Computed values

Mg3Zn3Se4Te2 in P3m1, #156, substitutional arsenic on the tellurium site (site 1 of 2), substituted fraction x = 1/6 | LDA | computed gap between filled and empty levels: 0.000 eV
Pb4Sn2S3Se3 in P1, #1 | PBEsol | computed gap between filled and empty levels: 0.197 eV | computed widest gap near the Fermi level: 0.245 eV
BaPbHf2O6 in Amm2, #38, substitutional indium on the lead site, substituted fraction x = 1/4 | HISS | computed gap between filled and empty levels: 2.110 eV | net spin moment of the cell: 1 μB | largest spin moment on one atom: 0.240 μB
Cs2TeOF4 in Cmcm, #63, substitutional bismuth on the tellurium site, substituted fraction x = 1/4 | DD-r2SCANH | computed gap between filled and empty levels: 6.613 eV | net spin moment of the cell: 1 μB | largest spin moment on one atom: 0.914 μB
2H-YCuO2, substitutional bromine on the oxygen site, substituted fraction x = 1/16 | DSH | computed gap between filled and empty levels: 2.148 eV | net spin moment of the cell: 1 μB | largest spin moment on one atom: 0.392 μB
In4PAs2Sb in I-4, #82, substitutional nitrogen on the arsenic site (site 2 of 2), substituted fraction x = 1/8 | HSEsol+SOC | computed gap between filled and empty levels: 0.133 eV
In2GaAs3 in P21, neutral Ga-on-In antisite (site 2 of 2), 24-atom cell | AM05 (remark: doubtful: the k-points may have missed a band edge, or a crossing of bands) | computed gap between filled and empty levels: 0.067 eV
Al6C3N2 in R-3m, #166, substitutional phosphorus on the carbon site (4-fold site), substituted fraction x = 1/12 | PBE0 | computed gap between filled and empty levels: 0.000 eV
Pb4SnS4Se in C2, #5, substitutional aluminum on the tin site, substituted fraction x = 1/5 | PBEsol (remark: doubtful: it relaxed to a cell whose proportions differ from the given one's by over 8%) | computed gap between filled and empty levels: 0.000 eV
In2AlBSb4 in Pmm2, Si substituting for B, 1 in 4 | PBEsol | computed gap between filled and empty levels: 0.000 eV
zinc-blende cadmium telluride in F-43m, #216, substitutional palladium on the cadmium site, substituted fraction x = 1/16 | r²SCAN | computed gap between filled and empty levels: 0.000 eV
CaAs2 in P21/m, #11, substitutional germanium on the arsenic site (site 2 of 2), substituted fraction x = 1/16 | rVV10 | computed gap between filled and empty levels: 0.000 eV